Simulation summary

orthorhombic AuBiCa in Cmc2_1, No. 36, Cd-on-Au substitution, 1 in 8 by rev-vdW-DF2 (remark: doubtful: it includes the strain energy of another functional's geometry) => energy of substitution 1.00 eV
trigonal In3Pt2 in P-3m1, No. 164, Cu-on-In substitution (6-fold site), 1 in 18 by r2SCAN (remark: doubtful) => energy of substitution 0.84 eV
tetragonal Ag4AlMg3 in I4/mmm, No. 139, Cd-on-Mg substitution (14-fold site), 1 in 15 by r²SCAN+SOC (remark: doubtful: it includes the strain energy of another functional's geometry) => energy of substitution 0.30 eV
trigonal Ga6NTa10 in P-31m, No. 162, Cd-on-Ga substitution, 1 in 12 by r²SCAN+SOC (remark: doubtful: it includes the strain energy of another functional's geometry) => energy of substitution 2.37 eV
triclinic Cl4HgTi2 in P-1, No. 2, S-on-Cl substitution (site 2 of 2), 1 in 16 by SevenNet-0 (machine-learned potential) (remark: doubtful: it includes the strain energy of another functional's geometry) => energy of substitution 0.25 eV
HfZr5P6 in C2/m, Ta substituting for Zr (site 3 of 3), 1 in 15 by vdW-DF2 (remark: doubtful: it includes the strain energy of another functional's geometry) => energy of substitution 2.08 eV
Ga4Al3P7 in Imm2, In substituting for Ga (site 2 of 2), 1 in 8 by r2SCAN => energy of substitution 0.43 eV
LuSi2NbO8 in I-4, Al substituting for Si (site 2 of 2), 1 in 8 by PBEsol => energy of substitution 2.01 eV
Ta5Si3 in Fmmm, Al substituting for Si (10-fold site), 1 in 12 by r²SCAN+SOC (remark: doubtful: it includes the strain energy of another functional's geometry) => energy of substitution 0.55 eV
SrMg6Ge2 in P4/mmm, Bi substituting for Ge, 1 in 8 by BEEF-vdW => energy of substitution 0.30 eV
rhombohedral GaIn3PSb3 in R3m, No. 160, Se-on-P substitution, 1 in 4 by r2SCAN => energy of substitution -0.28 eV
tetragonal BaIrNiSi2 in I-4m2, No. 119, Pt-on-Ni substitution, 1 in 5 by OFR2 (remark: doubtful: it includes the strain energy of another functional's geometry) => energy of substitution -0.75 eV